| Formula | Space group | measured | Theory | Result |
|---|---|---|---|---|
| ordered ZnGe₀.₅Si₀.₅N₂ | Pc | - | DFT-PBEsol | G_VRH 108.0 GPa; polycrystalline Young's modulus (Hill) 273.4 GPa |
| GeO₁₂Si₄Sn | C2 | - | rigid-ion Morse (force field) | G_VRH 23.35 GPa; polycrystalline Young's modulus (Hill) 55.55 GPa; maximum zone-centre vibrational frequency of the computational cell 1039 cm⁻¹; energy of mixing ΔE_mix (reference states: GeSi₂O₆ and SnSi₂O₆, both in space group C2) 6.655 meV per atom; Poisson's ratio (Voigt–Reuss–Hill average) 0.190; polycrystalline longitudinal elastic wave velocity v_l 4.362 km/s |
| ordered Zn₀.₅Cd₀.₅Ge₀.₅Si₀.₅O₃ | R3 | - | DFT-PBEsol | G_VRH 58.22 GPa; polycrystalline Young's modulus (Hill) 156.6 GPa; elastic constant C11 356.1 GPa; elastic constant C12 153.9 GPa; elastic constant C13 86.95 GPa; elastic constant C33 218.1 GPa |
| Al₃As₃Ga₂InP₃ | Cm | - | GFN1-xTB (tight binding) | G_VRH 28.62 GPa; polycrystalline Young's modulus (Hill) 74.47 GPa; maximum zone-centre vibrational frequency of the computational cell 390.7 cm⁻¹; energy of mixing ΔE_mix (reference states: AlGaPAs and AlInPAs, both in space group R3m) -41.91 meV per atom; Poisson's ratio (Voigt–Reuss–Hill average) 0.301; empirically predicted hardness H_V 4.322 GPa |
| Mg3ZnSi4O12 | C2 | - | DFT-PBEsol | G_VRH 55.86 GPa; polycrystalline Young's modulus (Hill) 141.7 GPa; maximum zone-centre vibrational frequency of the computational cell 1038 cm⁻¹; Poisson's ratio (Voigt–Reuss–Hill average) 0.269; polycrystalline longitudinal elastic wave velocity v_l 7.250 km/s; isotropic aggregate V_S 4.078 km/s |
| Ni₅Pd | C2/m | - | MACE-MPA-0 (machine-learned potential) | G_VRH 83.69 GPa; polycrystalline Young's modulus (Hill) 220.5 GPa; Poisson's ratio (Voigt–Reuss–Hill average) 0.317; polycrystalline longitudinal elastic wave velocity v_l 5.764 km/s; isotropic aggregate V_S 2.981 km/s; θ_D^el 437.0 K |
| C | Fd3̄m | shear modulus = 535.7 GPa (diamond, 298 K, isotropic average), Young's modulus = 1140 GPa (diamond), C11 = 1076.4 GPa (cubic, 298 K), C12 = 125 GPa (diamond, 300 K), C44 = 577 GPa (cubic, single crystal), Poisson's ratio = 0.069 (diamond) | DFT-PBE | G_VRH 523.0 GPa; polycrystalline Young's modulus (Hill) 1118 GPa; elastic constant C11 1055 GPa; elastic constant C12 120.8 GPa; elastic constant C44 564.1 GPa; Poisson's ratio (Voigt–Reuss–Hill average) 0.069 |
| RuNiSnSi | Pmn21 | - | SevenNet-l3i5 (machine-learned potential) | G_VRH 38.11 GPa; polycrystalline Young's modulus (Hill) 105.3 GPa; maximum zone-centre vibrational frequency of the computational cell 380.6 cm⁻¹ |
| ordered In₀.₅Al₀.₃₇₅Ga₀.₁₂₅As₀.₅Sb₀.₅ | R3m | - | PET-MAD-S 1.6 (machine-learned potential) | G_VRH 25.75 GPa; polycrystalline Young's modulus (Hill) 66.31 GPa; elastic constant C11 92.11 GPa; elastic constant C12 35.30 GPa; elastic constant C13 28.42 GPa; elastic constant C33 99.96 GPa |
| theta-Al₂O₃ | C2/m | Al2O3 (corundum, R-3c): Young's modulus = 400 GPa (ceramic, sintered); Al2O3 (phase not stated): shear modulus = 158 GPa (ceramic, 298 K, 99.9 wt% pure) | PET-OMAD-S (machine-learned potential) | G_VRH 103.0 GPa; polycrystalline Young's modulus (Hill) 260.9 GPa |
| O₄RhRu | P2₁/c | - | SevenNet-l3i5 (machine-learned potential) | G_VRH 79.69 GPa; polycrystalline Young's modulus (Hill) 215.9 GPa; Poisson's ratio (Voigt–Reuss–Hill average) 0.354 |
| Ti2N2O | Cmc21 | - | DFT-PBE | G_VRH 29.59 GPa; polycrystalline Young's modulus (Hill) 80.85 GPa; Poisson's ratio (Voigt–Reuss–Hill average) 0.366; polycrystalline longitudinal elastic wave velocity v_l 7.097 km/s; isotropic aggregate V_S 3.260 km/s |
| NiBiP | Pca21 | - | PET-OMat-S (machine-learned potential) | G_VRH 27.80 GPa; polycrystalline Young's modulus (Hill) 75.43 GPa; maximum zone-centre vibrational frequency of the computational cell 316.0 cm⁻¹ |
| Ir₃SeTe₅ | Cm | - | PET-OMat-S (machine-learned potential) | G_VRH 41.89 GPa; polycrystalline Young's modulus (Hill) 108.0 GPa; maximum zone-centre vibrational frequency of the computational cell 214.0 cm⁻¹; energy of mixing ΔE_mix (reference states: IrTe₂ and IrSe₂, both in space group C2/m) -2.695 meV per atom; Poisson's ratio (Voigt–Reuss–Hill average) 0.288; polycrystalline longitudinal elastic wave velocity v_l 3.755 km/s |
| Ta2Nb3N5 | C2 | - | PET-OMat-S (machine-learned potential) | G_VRH 220.8 GPa; polycrystalline Young's modulus (Hill) 541.6 GPa; Poisson's ratio (Voigt–Reuss–Hill average) 0.226; polycrystalline longitudinal elastic wave velocity v_l 7.646 km/s; isotropic aggregate V_S 4.547 km/s; θ_D^el 673.0 K |
| Cu5NiO8 | R-3m | - | CHGNet 0.3.0 (machine-learned potential) | G_VRH 28.08 GPa; polycrystalline Young's modulus (Hill) 79.07 GPa; maximum zone-centre vibrational frequency of the computational cell 461.1 cm⁻¹; energy of mixing ΔE_mix (reference states: Ni₃O₄ and Cu₃O₄, both in space group Fd3̄m) -9.917 meV per atom; Poisson's ratio (Voigt–Reuss–Hill average) 0.408; polycrystalline longitudinal elastic wave velocity v_l 5.553 km/s |
| InGa5Al3Sb3As6 | P31m | - | PET-OMAD-S (machine-learned potential) | G_VRH 30.51 GPa; polycrystalline Young's modulus (Hill) 77.78 GPa; maximum zone-centre vibrational frequency of the computational cell 322.7 cm⁻¹; energy of mixing ΔE_mix (reference states: Ga₂AlSbAs₂ and In₂AlSbAs₂, both in space group P3m1) -5.875 meV per atom |
| AsBr₂Pb₂Rb | P6̄m2 | - | MACE-MPA-0 (machine-learned potential) | G_VRH 10.89 GPa; polycrystalline Young's modulus (Hill) 28.35 GPa; elastic constant C11 33.89 GPa; elastic constant C12 18.25 GPa; elastic constant C13 15.92 GPa; elastic constant C33 47.72 GPa |
| AuInSe2 | R3m | - | PET-OMAD-S (machine-learned potential) | G_VRH 12.65 GPa; polycrystalline Young's modulus (Hill) 35.01 GPa; elastic constant C11 99.17 GPa; elastic constant C12 68.91 GPa; elastic constant C13 21.76 GPa; elastic constant C33 62.22 GPa |
| H₂I₃ORbZn | Cc | - | MACE-MPA-0 (machine-learned potential) | G_VRH 2.83 GPa; polycrystalline Young's modulus (Hill) 7.48 GPa; maximum zone-centre vibrational frequency of the computational cell 3499 cm⁻¹; Poisson's ratio (Voigt–Reuss–Hill average) 0.322; polycrystalline longitudinal elastic wave velocity v_l 1.752 km/s; isotropic aggregate V_S 0.898 km/s |
| Ti2ZnSi | Pmmm | - | PET-MAD-S 1.6 (machine-learned potential) | G_VRH 48.89 GPa; polycrystalline Young's modulus (Hill) 129.5 GPa; Poisson's ratio (Voigt–Reuss–Hill average) 0.324; polycrystalline longitudinal elastic wave velocity v_l 5.946 km/s; isotropic aggregate V_S 3.033 km/s; θ_D^el 412.3 K |
| ordered Ba₀.₅Sr₀.₅HfO₃ | Fm3̄m | - | SevenNet-l3i5 (machine-learned potential) | G_VRH 97.89 GPa; polycrystalline Young's modulus (Hill) 244.2 GPa; maximum zone-centre vibrational frequency of the computational cell 812.3 cm⁻¹; Poisson's ratio (Voigt–Reuss–Hill average) 0.247; polycrystalline longitudinal elastic wave velocity v_l 6.132 km/s; isotropic aggregate V_S 3.554 km/s |
| ordered Mg₀.₅Cd₀.₅SeO₄ | C2/m | - | MACE-MPA-0 (machine-learned potential) | G_VRH 29.54 GPa; polycrystalline Young's modulus (Hill) 74.78 GPa; maximum zone-centre vibrational frequency of the computational cell 874.1 cm⁻¹; energy of mixing ΔE_mix (reference states: MgSeO₄ and CdSeO₄, both in space group Cmcm) -1.478 meV per atom; Poisson's ratio (Voigt–Reuss–Hill average) 0.266; polycrystalline longitudinal elastic wave velocity v_l 4.712 km/s |
| ordered InAs₀.₂Sb₀.₈ | R3m | - | MACE-MPA-0 (machine-learned potential) | G_VRH 17.32 GPa; polycrystalline Young's modulus (Hill) 45.70 GPa; elastic constant C11 72.00 GPa; elastic constant C12 31.07 GPa; elastic constant C13 24.61 GPa; elastic constant C33 74.86 GPa |